Calculated properties

* Hf2Nb2C3 in C2/m: PBEsol energy of formation -0.82 eV/atom
* orthorhombic AgCu$_3$ in Imma: r²SCAN+D3(BJ)-ATM+SOC (remark: doubtful: it includes the strain energy of another functional's geometry) energy of formation 0.10 eV/atom
* trigonal TaNb$_3$Ir$_2$Al$_6$ in P3m1: BEEF-vdW energy of formation -0.62 eV/atom
* tetragonal TaPd$_5$Al$_4$ in P4/mmm: optPBE-vdW (remark: doubtful: it includes the strain energy of another functional's geometry) energy of formation -0.71 eV/atom
* Ti2InS in R3m: r2SCAN (remark: doubtful: it includes the strain energy of another functional's geometry) energy of formation -0.88 eV/atom
* monoclinic Y$_3$FeAg in P2$_1$/m: HSE06 (remark: doubtful: it includes the strain energy of another functional's geometry) energy of formation 0.16 eV/atom
* orthorhombic CdZn$_4$SeTe$_4$ in Imm2: BEEF-vdW (remark: doubtful: it includes the strain energy of another functional's geometry) energy of formation -0.50 eV/atom
* Y3Ge2 in P4/mbm: SevenNet-l3i5 (machine-learned potential) energy of formation -0.85 eV/atom
* cubic TaRhNi$_4$ in F$\bar{4}$3m: r²SCAN+rVV10 energy of formation -0.29 eV/atom
* rhombohedral Mo$_2$Mn$_3$Co in R$\bar{3}$m: PET-OMat-S (machine-learned potential) energy of formation -0.08 eV/atom
* monoclinic Pb$_2$Ti$_4$O$_9$Cl$_2$ in C2/m: SevenNet-0 (machine-learned potential) energy of formation -2.48 eV/atom
* monoclinic Ag$_4$In$_2$SbAsSe$_8$ in Cm: HSE06 energy of formation -0.31 eV/atom
* trigonal RhCo in P$\bar{3}$m1: HSE06 (remark: doubtful: it includes the strain energy of another functional's geometry) energy of formation -0.06 eV/atom
* trigonal Y$_3$AuZn$_2$ in P$\bar{3}$m1: vdW-DF3-opt2 (remark: doubtful: it includes the strain energy of another functional's geometry) energy of formation -0.56 eV/atom
* orthorhombic BaLuCuS$_3$ in Cmcm: PET-MAD-S 1.6+D3(BJ) (machine-learned potential) energy of formation -2.06 eV/atom
* trigonal CoTeS in P3m1, free-standing 2D crystal, 1-layer-thick film: r²SCAN+rVV10 energy of formation -0.17 eV/atom
* triclinic Ti$_3$Rh$_3$Pt$_3$CuPd$_2$ in P$\bar{1}$: PBEsol energy of formation -0.73 eV/atom
* hexagonal Ru$_3$Ga in P6$_3$/mmc: LDA energy of formation 0.07 eV/atom
* In2 Mg1 S1 Se1 Te2 in P1, #1: PBEsol energy of formation -0.58 eV/atom
* hexagonal Sc$_3$Sn$_2$Si$_3$ in P$\bar{6}$2m: OFR2 (remark: doubtful: it includes the strain energy of another functional's geometry) energy of formation -0.43 eV/atom
* monoclinic V$_2$MnBr$_6$ in C2/m, free-standing 2D crystal, 1-layer-thick film: HSE06 (remark: not the ground state; doubtful: it includes the strain energy of another functional's geometry) energy of formation -1.53 eV/atom
* SrRuAlO6 in P312: MACE-MPA-0 (machine-learned potential) energy of formation -2.02 eV/atom
* orthorhombic Ni$_8$Zn$_5$HgGe$_2$ in Cmmm: PET-OMat-S (machine-learned potential) energy of formation -0.15 eV/atom
* monoclinic Ag$_2$SnTe$_3$ in Cc: MACE-MPA-0 (machine-learned potential) energy of formation -0.17 eV/atom